Formula; Space group; Method; Result; lab value
CeAg₂Rb₃Cl₉; P-3m1; r2SCAN+rVV10 shifted to the HSE06 gap; "refractive index at long wavelengths 2.29; electronic permittivity 5.27; refractive index at 589 nm 1.29; birefringence at long wavelengths 0.133; birefringence at 589 nm 0.051; onset of direct absorption at 1 per μm 1.33 eV"; -
BiEuSr₂O₆; R-3; r2SCAN shifted to the HSE06 gap; "refractive index at long wavelengths 1.91; electronic permittivity 3.65; refractive index at 589 nm 1.95; birefringence at long wavelengths 0.017; birefringence at 589 nm 0.015; Abbe number 31"; -
CrH₂P₃O₁₀·2H₂O; P2/c; r2SCAN+U+rVV10 shifted to the HSE06 gap; "refractive index at long wavelengths 1.58; electronic permittivity 2.49; refractive index at 589 nm 1.59; birefringence at long wavelengths 0.047; birefringence at 589 nm 0.049; Abbe number 67"; -
BaKAsO₄; Pnma; r2SCAN shifted to the HSE06 gap; "refractive index at long wavelengths 1.70; electronic permittivity 2.89; refractive index at 589 nm 1.72; birefringence at long wavelengths 0.015; birefringence at 589 nm 0.015; Abbe number 55"; -
PtC4N2H16Cl6; Immm; r2SCAN+rVV10 shifted to the HSE06 gap; "refractive index at long wavelengths 1.71; electronic permittivity 2.91; refractive index at 589 nm 1.75; birefringence at long wavelengths 0.019; birefringence at 589 nm 0.026; Abbe number 22"; -
AgNb(PO4)2; C2/m; r2SCAN shifted to the HSE06 gap; "refractive index at long wavelengths 1.80; electronic permittivity 3.24; refractive index at 589 nm 1.85; birefringence at long wavelengths 0.039; birefringence at 589 nm 0.051; Abbe number 19"; -
CsGaGeO4; P63; r2SCAN shifted to the HSE06 gap; "refractive index at long wavelengths 1.66; electronic permittivity 2.77; refractive index at 589 nm 1.68; birefringence at long wavelengths 0.017; birefringence at 589 nm 0.017; Abbe number 49"; -
Rb₂Se₅; P2₁2₁2₁; r2SCAN+rVV10 shifted to the HSE06 gap; "refractive index at long wavelengths 2.46; electronic permittivity 6.06; refractive index at 589 nm 3.01; birefringence at long wavelengths 0.139; birefringence at 589 nm 0.148; onset of direct absorption at 1 per μm 1.78 eV"; -
AmFr₂O₄; I4/mmm; r2SCAN shifted to the HSE06 gap; "refractive index at long wavelengths 2.19; electronic permittivity 4.78; refractive index at 589 nm 2.70; birefringence at long wavelengths 0.316; birefringence at 589 nm 1.464; onset of direct absorption at 1 per μm 1.82 eV"; -
Sr2ZnHfSe5; Cmc21; r2SCAN+rVV10 shifted to the HSE06 gap; "refractive index at long wavelengths 2.62; electronic permittivity 6.87; refractive index at 589 nm 2.87; birefringence at long wavelengths 0.137; birefringence at 589 nm 0.182; onset of direct absorption at 1 per μm 1.83 eV"; -
Na2PmHoS4; P2/m; r2SCAN shifted to the HSE06 gap; "refractive index at long wavelengths 2.23; electronic permittivity 4.97; refractive index at 589 nm 2.34; birefringence at long wavelengths 0.122; birefringence at 589 nm 0.152; Abbe number 14"; -
KCsSeS; P3m1; r2SCAN+rVV10 shifted to the HSE06 gap; "refractive index at long wavelengths 1.85; electronic permittivity 3.41; refractive index at 589 nm 1.92; birefringence at long wavelengths 0.252; birefringence at 589 nm 0.284; onset of direct absorption at 1 per μm 2.59 eV"; -
SrMoO4; Cmcm; r2SCAN shifted to the HSE06 gap; "refractive index at long wavelengths 1.88; electronic permittivity 3.53; refractive index at 589 nm 1.92; birefringence at long wavelengths 0.078; birefringence at 589 nm 0.084; Abbe number 33"; SrMoO4 (I41/a): refractive index 1.91 (at 589 nm)
K3OsN3; Cmcm; r2SCAN shifted to the HSE06 gap; "refractive index at long wavelengths 1.91; electronic permittivity 3.65; refractive index at 589 nm 1.97; birefringence at long wavelengths 0.285; birefringence at 589 nm 0.313; Abbe number 21"; -
Ag₂VO₆P; C2/m; r2SCAN shifted to the HSE06 gap; "refractive index at long wavelengths 2.11; electronic permittivity 4.46; refractive index at 589 nm 2.20; birefringence at long wavelengths 0.196; birefringence at 589 nm 0.236; Abbe number 15"; -
CuRbBr₆; P-1; r2SCAN+rVV10 shifted to the HSE06 gap; "refractive index at long wavelengths 3.16; electronic permittivity 9.96; refractive index at 589 nm 2.38; birefringence at long wavelengths 2.470; birefringence at 589 nm 1.345; onset of direct absorption at 1 per μm 0.94 eV"; -